## β-Si3N4(0001) with 6.0 NH2 and 6.0 NH per nm², N atom (in C4H12N2Si; bonded to 2 C and Si; N-C 1.45 Å, N-Si 1.71 Å) of the adsorbed product of the step N-SiH(NMe2)2* + H → N-SiH(NMe2)(NMeCH2)* + H2 (earlier: SiH(NMe2)3 binds at N-H and loses NMe2 as HNMe2), coverage 0.67 per nm²
HSE06 ΔSCF on r²SCAN+rVV10 geometries results
remark: its lab check passed, but had no case like this; the product may have lower forms
BE(N 1s) relative to E_vac of the surface prior to adsorption (single-line experimental calibration): 402.69 eV
N 1s chemical shift referenced to the substrate's own N 1s line: 2.26 eV

## hydroxylated monoclinic HfO2(-111) surface (2.3 terminal OH/nm², 2.3 bridging OH/nm²), N atom (in C4H12N2Sn; bonded to 2 C and Sn, and to Hf of the surface) of the adsorbed product of the step O-H* + O-Sn(NMe2)3* → (O)2Sn(NMe2)2* + HNMe2 (earlier: Sn(NMe2)4 binds at O-H and loses NMe2 as HNMe2), coverage 0.76 × 10¹⁴ cm⁻²
HSE06 ΔSCF on r²SCAN+rVV10 geometries results
remark: its lab check passed, but had no case like this; the product may have lower forms
BE(N 1s) relative to E_vac of the surface prior to adsorption (single-line experimental calibration): 403.79 eV

## (101) surface of α-cristobalite SiO2 bearing 2.4 trimethylsiloxy and 2.4 OH groups per square nanometer, N atom (in a molecule with no bond to the surface; bonded to C and Mo; one of 2 alike) of intact adsorbed Mo(NtBu)2(NMe2)2, coverage 0.61 × 10¹⁴ cm⁻²
PBEsol ΔSCF on r²SCAN+rVV10 geometries results
remark: its lab check passed, but had no case like this; one of several forms of this termination
BE(N 1s) relative to E_vac of the surface prior to adsorption (single-line experimental calibration): 401.49 eV

## hydroxyl-covered (0001) face of alpha-Al2O3 bearing 15.3 bridged OH groups per square nanometre, N atom (in a molecule with no bond to the surface; bonded to C and N; accepting 2 H bonds from O) of intact adsorbed 1,2,4-triazole, coverage 0.73 × 10¹⁴ cm⁻²
PBEsol ΔSCF on r²SCAN+rVV10 geometries results
BE(N 1s) relative to E_vac of the surface prior to adsorption (single-line experimental calibration): 404.51 eV

## bare Si(111), with adatoms and rest atoms (2×2), N atom (bonded to 2 C, and to Si of the surface) of intact adsorbed pyridine, coverage 0.65 × 10¹⁴ cm⁻²
PBEsol ΔSCF on r²SCAN+rVV10 geometries results
remark: the real surface's full reconstruction is left out
BE(N 1s) relative to E_vac of the surface prior to adsorption (single-line experimental calibration): 403.61 eV